Computed values

Within LDA, S2SeZn3 (Cc) is found to have a minimum first-shell distance around Zn of 2.285 Å and a longest center-to-vertex distance in the Zn coordination polyhedron of 2.399 Å. Within PBEsol, Hg4Se3Te3Zn2 (Pm) is found to have a minimum first-shell distance around Zn of 2.459 Å and a longest center-to-vertex distance in the Zn coordination polyhedron of 2.660 Å.